Simulation summary

compound & space group & case & theory & remark & result & experiment \\
\hline
SeSi2 & Cmcm, #63 & sheet, 2 ML & DFT (LDA) & - & energy of cleavage 0.23 J/m² & - \\
K2O6SnTe & R3, #146 & Va_{K}^× defect (site 2 of 2), vs. pure elements, 40 atoms/cell & DFT (r2SCAN) & - & E_f 5.10 eV & - \\
ordered Sc2Mg0.25Zn0.75Ga & Pm-3m, #221 & - & PET-OMat-S (machine-learned potential) & - & G_VRH 37.33 GPa; VRH-averaged elastic modulus E 95.71 GPa; largest normal-mode wavenumber at the simulation cell's Brillouin-zone center 306.7 1/cm; mixing energy relative to Sc2ZnGa and Sc2MgGa in the Fm-3m structure -0.101 meV/atom; ν (Hill average) 0.282 & - \\
C4HfTa2W & P2/m, #10 & - & HISS+SOC & doubtful: it includes the strain energy of another functional's geometry & mixing energy relative to Ta3WC4 and Hf3WC4 in the R-3m structure -23.11 meV/atom & - \\
Al2BaO8Ti2 & P-3, #147 & - & r2SCAN+D3(BJ) & doubtful & me* 5.84 m_0 & - \\
VSe & Cmcm & Nb substituting for V, 1 in 16 & hybrid DFT (HSE06) & doubtful: the run may have ended in a false, metastable or unconverged electronic or spin state & calculated maximum gap around the Fermi energy 1.342 eV; calculated gap between the highest occupied and lowest unoccupied levels 1.342 eV; total magnetic moment per cell 2 Bohr magnetons & - \\
Sc2SSe2 & Immm & - & DFT (PBEsol) & - & bulk modulus B 55 GPa & - \\
ordered BaCd0.5Zn0.5OS & P3m1, #156 & Va_{O}^× defect (next to 1 Cd), simulation box of 32 atoms & hybrid DFT (HSE06) & - & calculated maximum gap around the Fermi energy 1.628 eV; calculated gap between the highest occupied and lowest unoccupied levels 1.628 eV & - \\
AgAl4Pd3Y2 & P-4m2, #115 & Va_{Al}^× defect (site 2 of 3), simulation box of 30 atoms & DFT (PBEsol) & doubtful: it relaxed to a cell whose proportions differ from the given one's by over 8% & N(E) within ~0.4 eV of EF 0.596 states/eV per atom & - \\
FeCoPt2 & Cmmm & Ni substituting for Fe, 1 in 8 & PET-OMat-S (machine-learned potential) & - & substitution energy 0.24 eV & - \\
Nb4Pt5Sn5 & P1 & - & r2SCAN+rVV10 & - & calculated maximum gap around the Fermi energy 0.954 eV; calculated gap between the highest occupied and lowest unoccupied levels 0.954 eV & - \\
Sr2Ta2O7 & Cmcm & H substituting for O (site 4 of 5), 1 in 28 & hybrid DFT (HSE06) & - & substitution energy 5.30 eV & - \\
Cr2CuN & Pmmn, #59 & - & PET-OMat-S (machine-learned potential) & - & volume per atom 10.3 A^3/atom & - \\
Ag2In2SiS6 & Cc & Ga substituting for Si, 1 in 4 & MACE-MPA-0 (machine-learned potential) & - & substitution energy 0.81 eV & - \\
AsF2PSr2 & Pm, #6 & - & DFT (r2SCAN) & - & N(E) within ~0.4 eV of EF 0.151 states/eV per atom; mixing energy relative to SrAsF and SrPF in the Cmcm structure 8.670 meV/atom & - \\
N5Zr4 & - & (100) film, with a thickness of about 11 Å & hybrid DFT (HSE06) & - & calculated energy band gap 0.00 eV & - \\
AlBaSn3SrZn4 & I212121, #24 & - & DFT (LDA) & doubtful: it includes the strain energy of another functional's geometry & mixing energy relative to Ba2Zn4AlSn3 and Sr2Zn4AlSn3 in the P-4m2 structure 3.467 meV/atom & - \\
Ag3Ga2AlS6 & I-4 & - & DFT (r2SCAN) & - & orientationally averaged effective hole mass (harmonic average) 0.686 m_0 & - \\
Pb3SnZr5 & P63/mcm, #193 & Al_{Sn} defect, 1/4 substitution & DFT (LDA) & - & N(E) within ~0.4 eV of EF 0.648 states/eV per atom & - \\
GdNbO4 & C2/c, #15 & - & TASK & - & highest spin moment of any atom 6.749 Bohr magnetons & - \\
Ca2LaN2 & C2/m & - & r2SCAN+D3(BJ) & - & N(E) within ~0.4 eV of EF 0.173 states/eV per atom & - \\
AlBaCuSi2 & I-4m2, #119 & (100)-oriented surface, 4.3 Å slab & optB86b-vdW & - & work function Φ 3.24 eV & - \\
cinnabar-type HgSe & - & Pt_{Hg} defect, 1/12 substitution & vdW-DF3-opt2 & doubtful: it includes the strain energy of another functional's geometry & substitution energy 0.74 eV & - \\
chalcopyrite AgAlS2 & - & Sn_{Ag} defect, 1/8 substitution & r2SCAN+rVV10 & - & substitution energy 2.38 eV & - \\
LaY2ScP4 & P2/m & - & DFT (r2SCAN) & - & unit-cell edge length a 6.977 Å; unit-cell parameter b 4.038 Å; lattice parameter c 6.988 Å & - \\
Si5Sn2 & P1, #1 & P_{Si} defect (site 7 of 10), 1/20 substitution & SCAN & doubtful: it includes the strain energy of another functional's geometry & substitution energy 0.43 eV & - \\
AuMoZr2 & P4/mmm, #123 & - & SCAN+rVV10 & - & N(E) within ~0.2 eV of EF 0.740 states/eV per atom; average Fermi velocity 4.171 10⁵ m/s & - \\
BrF4K & I4/mcm, #140 & - & DFT (LDA) & - & calculated maximum gap around the Fermi energy 3.301 eV; calculated gap between the highest occupied and lowest unoccupied levels 3.301 eV & - \\
ReB2-type B2Ru & - & - & DFT (PBEsol) & - & N(E) within ~0.2 eV of EF 0.369 states/eV per atom & - \\
LaPdTl & P31m, #157 & La_{Pd}^× defect (9-fold site), simulation box of 27 atoms & DFT (PBEsol) & - & N(E) within ~0.4 eV of EF 0.693 states/eV per atom & - \\
F5H3Ti4 & P-43m, #215 & - & DFT (LDA) & - & formation enthalpy -1.85 eV atom⁻¹ & - \\
MgTe & Imm2 & neutral Te vacancy, under +0.5% of biaxial strain in the (110) plane, 32-atom cell & PBE0@PBE & - & calculated maximum gap around the Fermi energy 3.079 eV; calculated gap between the highest occupied and lowest unoccupied levels 3.079 eV & undoped MgTe (phase not stated): band gap 3.49 eV \\